DFT results

Formula & Symmetry & Method & Result \\
\hline
FrIn3Cl8 & P-3m1 & r²SCAN+rVV10 & shortest In–Cl bond length 2.36 Å; shortest Fr–Cl bond length 3.57 Å \\
orthorhombic Ta$_{2}$NbB$_{4}$ & Immm & r2SCAN & unsigned quadrupole coupling constant (QCC) of Nb 37.3 MHz; highest NQR transition frequency for Nb 5.87 MHz \\
cubic Sr$_{2}$FePaO$_{6}$ & Fm-3m & r²SCAN+U & cell volume per atom 14.3 Å³ per atom \\
monoclinic SrBi$_{2}$ & P2$_{1}$/m & r²SCAN+rVV10 & formation energy per atom -0.73 eV per atom \\
triclinic KIn$_{2}$TaCl$_{8}$ & P-1 & r²SCAN + SOC & energy separation of the spin-split valence bands 0.00 meV; valence-band spin-splitting strength α$_{v}$ 0.00 eV Å; spin splitting of the conduction band 0.00 meV; coefficient α of the linear-in-k spin splitting in the conduction band 0.00 eV Å \\
orthorhombic HfTaB$_{2}$ & Amm2 & r2SCAN & real part of the relative permittivity at 633 nm 7.1; imaginary dielectric function ε$_{2}$(633 nm) 18 \\
La6SnS5 & C2/m & HSE06 & calculated band gap with SOC 0.00 eV \\
CaY2AgAu2Al3 & Amm2 & r2SCAN & PDOS(E$_{F}$) of calcium 3d orbitals per eV per atom of Ca 0.42; PDOS(E$_{F}$) of yttrium 4d orbitals per eV per atom of Y 0.86; PDOS(E$_{F}$) of silver 4d orbitals per eV per atom of Ag 0.055; PDOS(E$_{F}$) of gold 5d orbitals per eV per atom of Au 0.084; PDOS(E$_{F}$) of aluminum 3p orbitals per eV per atom of Al 0.47 \\
tetragonal Ca$_{2}$MnO$_{4}$ & I4/mmm & GW (G0W0 from r²SCAN) & calculated smallest direct gap 2.83 eV; calculated band gap with SOC 2.81 eV; quasiparticle weight at the valence band maximum 0.71; spectral weight of the quasiparticle peak at the CBM 0.71 \\
Sr3LaCo2Ta2O12 & Pm & r²SCAN+U & Bader partial charge averaged over Sr sites 1.63 e; Bader partial charge averaged over La sites 2.17 e; Bader partial charge averaged over Co sites 1.59 e; Bader partial charge averaged over Ta sites 2.95 e; Bader partial charge averaged over O sites -1.34 e \\
tetragonal SnGe$_{2}$O$_{4}$ & P4$_{2}$/mbc & r²SCAN shifted to the HSE06 gap & long-wavelength index of refraction 2.10; ε$_{∞}$ 4.40; real refractive index (589 nm) 2.19; double refraction at long wavelengths 0.061; optical birefringence at 589 nm 0.052; direct absorption onset at α = 1 μm⁻¹ 2.71 eV \\
monoclinic CdSbI & P2$_{1}$/m & r²SCAN+rVV10 & compression modulus 14 GPa \\
triclinic C$_{26}$H$_{46}$O$_{4}$ & P-1 & r²SCAN+rVV10 & hydrostatic pressure coefficient of the energy gap -50.8 meV/GPa; calculated band gap volume deformation potential 0.62 eV; calculated rate of change of the minimum vertical gap with the natural logarithm of volume 0.38 eV; bulk modulus 12.3 GPa \\
tetragonal C$_{12}$H$_{28}$BrN & I-4 & HSE06 & calculated VBM–CBM gap 5.53 eV \\
hexagonal Sc$_{2}$MnSi$_{3}$ & P6$_{3}$/mmc & r2SCAN & net magnetization 0.087 T; P(E$_{F}$) -5 % \\
tetragonal PrNdCu$_{2}$O$_{2}$S$_{2}$ & P4mm & r2SCAN & unsigned quadrupole coupling constant (QCC) of O 0.764 MHz; highest NQR transition frequency for O 0.228 MHz \\
cubic Zr$_{3}$Ga & Pm-3n & r2SCAN & L* value 82; CIELAB red-green coordinate a* 3; yellowness (b*) 0.00; CIELAB chroma 3 \\
triclinic Mg$_{2}$Zr$_{5}$O$_{12}$ & P-1 & HSE06 & calculated VBM–CBM gap 5.70 eV \\
Tl2CeI4Br2 & C2/m & r²SCAN+rVV10 & V$_{zz}$ at the Tl nucleus -4.76 ×10²¹ V/m²; EFG asymmetry parameter η at the Tl site 0.10; V$_{zz}$ at the Ce nucleus -7.16 ×10²¹ V/m²; EFG asymmetry parameter η at the Ce site 0.51; V$_{zz}$ at the I nucleus -7.70 ×10²¹ V/m²; EFG asymmetry parameter η at the I site 0.23 \\
tetragonal PrIrP & I4$_{1}$md & r2SCAN & absorption cross section per unit volume of a small sphere in water from 400 to 700 nm 18 μm²/μm³; absorption cross section per unit volume of a small sphere in water from 700 to 1350 nm 5.9 μm²/μm³ \\
tetragonal FrKPo$_{4}$ & P4/mmm & r²SCAN+rVV10 & V$_{zz}$ at the Po nucleus -151 ×10²¹ V/m²; EFG asymmetry parameter η at the Po site 0.01 \\
Ni5MnO4(BO3)2 & Pmc21 & r²SCAN+U & site-projected magnetic moment of Mn 3.27 μ_B \\
Pt2CoGa & P4/mmm & r2SCAN & shortest Pt–Co bond length 2.68 Å; shortest Pt–Ga bond length 2.68 Å \\
SrCaAuSi3 & Fmmm & r2SCAN & reflectance at 450 nm 47 %; reflectance at 550 nm 42 %; reflectance at 633 nm 39 %; reflectance at 650 nm 39 % \\
Tl2BiNpO8 & Cmmm & r2SCAN & density of states at the Fermi energy including spin-orbit interaction 0.11 per eV per atom \\
monoclinic Ta$_{2}$RuRh & C2/m & r2SCAN & interband ε$_{2}$ at 3 eV 22; interband ε$_{2}$ at 5 eV 14 \\
monoclinic CsMgVBr$_{6}$ & C2 & r²SCAN+U+rVV10 & 5p-projected electron count per Cs site in the occupied bands 6.0; centroid of the occupied Cs 5p PDOS (E$_{VBM}$ = 0) -7.07 eV; 3d-projected electron count per V site in the occupied bands 3.4; centroid of the occupied V 3d PDOS (E$_{VBM}$ = 0) -1.59 eV; 4p-projected electron count per Br site in the occupied bands 5.6; centroid of the occupied Br 4p PDOS (E$_{VBM}$ = 0) -1.80 eV \\
tetragonal Cd$_{4}$Te$_{2}$SeS & I-42m & r²SCAN + SOC & valence-band split-off energy 0.57 eV; energy separation of the spin-split valence bands 0.00 meV; spin splitting of the conduction band 0.00 meV \\
HfNi4Al8 & I4/mmm & r2SCAN & real part of the relative permittivity at 633 nm -2.0; imaginary dielectric function ε$_{2}$(633 nm) 19 \\
orthorhombic FrPaZrTe$_{5}$ & Pmma & r²SCAN+rVV10 & 6d-projected electron count per Pa site in the occupied bands 2.8; 5f-projected electron count per Pa site in the occupied bands 1.8; centroid of the occupied Pa 5f PDOS (E$_{F}$ = 0) -1.32 eV; 4d-projected electron count per Zr site in the occupied bands 3.0; centroid of the occupied Zr 4d PDOS (E$_{F}$ = 0) -2.79 eV; 5s-projected electron count per Te site in the occupied bands 1.7 \\
rhombohedral AlSe & R3m & r²SCAN+rVV10 & shortest Al–Se bond length 2.45 Å \\
VCr3 & Fm-3m & r2SCAN & DOS at the Fermi level 0.61 per eV per atom \\